Computed values

quartz (silica) (P3$_2$21) by WC (remark: doubtful: it includes the strain energy of another functional's geometry) → energy relative to the P1 structure -29.12 meV/atom